Simulation summary

Formula	Case	Theory	Remark	Result
HfO2 (polar orthorhombic, No. 29) doped with Sc and Ta on 12.5% and 12.5% of the cation sites respectively	fully relaxed, single Hf24Sc4Ta4O64 SQS	r²SCAN+rVV10	-	mean static dielectric constant at fixed strain 22.1; static relative permittivity ε_r along the long axis a at constant strain 19.8; low-frequency dielectric constant along [010], clamped cell 24.0; static relative permittivity ε_r along the polar c-axis at constant strain 22.5
Ti-site-substituted BaTiO3 in the perovskite structure (4 Hf per 8 f.u.)	one quasi-random cell, stress-free, space group Cc, pseudocubic axes a ≤ b ≤ c, single domain at 0 K and fixed strain	LDA	the same calculation in r2SCAN+rVV10 missed its lab check; the cell is polar, so this may be a frozen ferroelectric's response	average static dielectric constant 58.0; static dielectric tensor component ε_aa 54.8; total (electronic + ionic) dielectric constant along b 59.6; static permittivity ε_c 59.6